First-principles data

Mo(110), with half a layer of O in threefold hollows (2×1), surface Mo atom (bonded to 2 O and 10 Mo, and to O of the adsorbate; 1.1 Å below the adsorbate-free surface's top heavy atom; Mo-O 2.03 to 2.09 Å, Mo-Mo 2.67 to 3.15 Å, Mo-adsorbate O 2.27 Å) beside intact adsorbed hexafluoroacetylacetone (enol), coverage 0.89 per nm² by r2SCAN on r2SCAN+rVV10 geometries (remark: at best metastable, as a reacted form is lower) => net Bader charge of the molybdenum atom in the ground state 0.74 e, Bader charge of Mo with the core hole (hole charge included) 0.28 e